Calculations on an extra Co atom in amorphous LaAlO3 (charge +1, mean over cells' lowest sites) with r2SCAN (remark: this method missed its lab check; a learned potential made the glass) yield a distance from Co to its nearest atom of 1.96 Å.